Calculated properties

Task: estimate the LDA result for rhombohedral CdSiF6 (space group R-3).
Answer: reciprocal of the direction-averaged inverse hole effective mass 2.609 mₑ

Q: What does GGA-PBEsol give for tetragonal Mg4Au (space group I4/mmm)?
A: The N(E) within ~0.2 eV of E_F is 0.352 states/eV per atom.